Computed values

1. α-cristobalite SiO₂(101) slab with single (Q3) silanols at a coverage of 4.9 nm⁻², O atom (in C9H17N2O3Ti; bonded to 2 O) of the adsorbed product of the step O-Ti(C5H5)(NMe2)2* + O3 → O-Ti(NMe2)2(C5H5O3)* (earlier: TiCp(NMe2)3 binds at O-H and loses NMe2 as HNMe2), coverage 0.61 per nm²: r2SCAN ΔSCF on r2SCAN+rVV10 geometries (remark: its lab check passed, but had no case like this; the product may have lower forms; less sure, as electrons probably drifted into a level that the hole pulls down) binding energy E_b of the oxygen 1s level with respect to the vacuum level of the surface without adsorbates (calibrated to one measured line) 540.30 eV, ΔE_B(O 1s) relative to the substrate line 2.32 eV, core-hole screening contribution to the O 1s BE shift relative to the substrate signal -0.75 eV
2. bare hexagonal La₂O₃(0001) surface, O atom (bonded to H and C, and to La of the surface; donating an H bond to O) of intact adsorbed hexafluoroacetylacetone (enol), coverage 0.83 per nm²: r2SCAN ΔSCF on r2SCAN+rVV10 geometries (remark: its lab check passed, but had no case like this; a little less sure, as it converged slowly) binding energy E_b of the oxygen 1s level with respect to the vacuum level of the surface without adsorbates (calibrated to one measured line) 537.33 eV
3. clean, distorted cubic TaN(100) surface, O atom (in Cl4MoO; bonded to Mo, and to Ta of the surface) of reacted MoOCl4 (split into Cl4Mo (on N and Ta) and O (on Ta)), coverage 0.65 per nm²: r2SCAN ΔSCF on r2SCAN+rVV10 geometries (remark: its lab check passed, but had no case like this; the thin slab distorts; the surface is metastable, as it has a lower form; the slab is probably too thin, so it may be 0.4 eV off; other products may be lower) O 1s core-level binding energy (CLBE, Fermi-level reference, aligned to one measured peak) 530.26 eV
4. bare wurtzite ZnO(10-10), O atom (in C5H7O2; bonded to C, and to Zn of the surface; one of 2 alike) of reacted acetylacetone (enol) (split into C5H7O2 (on Zn) and H (on O)), coverage 0.75 per nm²: PBEsol ΔSCF on r2SCAN+rVV10 geometries (remark: other products may be lower) binding energy E_b of the oxygen 1s level with respect to the vacuum level of the surface without adsorbates (calibrated to one measured line) 536.92 eV, ΔE_B(O 1s) relative to the substrate line 1.31 eV
5. TiO₂(001) (anatase, hydroxylated, terminal OH at 4.7 nm⁻²), O atom (bonded to P, and to Ti of the surface) of intact adsorbed BuPO3H2, coverage 0.78 per nm²: HSE06 ΔSCF on r2SCAN+rVV10 geometries (remark: its lab check passed, but had no case like this; the real surface's full reconstruction is left out) binding energy E_b of the oxygen 1s level with respect to the vacuum level of the surface without adsorbates (calibrated to one measured line) 537.06 eV, ΔE_B(O 1s) relative to the substrate line 1.31 eV
6. hydroxylated monoclinic ZrO₂ (001) facet with 7.5 μ-OH groups per nm², surface O atom (bonded to 2 Zr, and to Hf of the adsorbate; 0.7 Å below the adsorbate-free surface's top heavy atom; one of 2 alike) beside the adsorbed product of the step O-Hf(NMe2)3* + H2O → O-Hf(NMe2)2(OH)* + HNMe2 (earlier: Hf(NMe2)4 binds at O-H and loses NMe2 as HNMe2), coverage 0.93 per nm²: r2SCAN ΔSCF on r2SCAN+rVV10 geometries (remark: its lab check passed, but had no case like this; the product may have lower forms) binding energy E_b of the oxygen 1s level with respect to the vacuum level of the surface without adsorbates (calibrated to one measured line) 534.65 eV, ΔE_B(O 1s) relative to the substrate line -0.37 eV, O 1s XPS shift due to initial-state effects, measured from the substrate's own peak -0.48 eV, core-hole screening contribution to the O 1s BE shift relative to the substrate signal 0.11 eV
7. a-HfO₂ functionalized with OH at 6.7 groups/nm², surface O atom (bonded to 3 Hf; 3.9 Å below the adsorbate-free surface's top heavy atom) beside intact adsorbed Ta(NMe2)5, coverage 0.84 per nm²: HSE06 ΔSCF on r2SCAN+rVV10 geometries (remark: its lab check passed, but had no case like this; one small patch, and a learned potential made the glass; a bond of the surface opens) binding energy E_b of the oxygen 1s level with respect to the vacuum level of the surface without adsorbates (calibrated to one measured line) 534.26 eV, ΔE_B(O 1s) relative to the substrate line -0.09 eV
8. hydroxyl-covered (0001) face of alpha-Al₂O₃ bearing 15.3 bridged OH groups per square nanometre, surface O atom (bonded to H and 2 Al, and to Ni of the adsorbate; donating 2 H bonds to O; level with the adsorbate-free surface's top heavy atom; one of 2 alike) beside the adsorbed product of the step O-H* + NiCp2 → O-Ni(C5H5)* + CpH, coverage 0.73 per nm²: HSE06 ΔSCF on r2SCAN+rVV10 geometries (remark: its lab check passed, but had no case like this; the product may have lower forms) binding energy E_b of the oxygen 1s level with respect to the vacuum level of the surface without adsorbates (calibrated to one measured line) 535.50 eV, ΔE_B(O 1s) relative to the substrate line 1.34 eV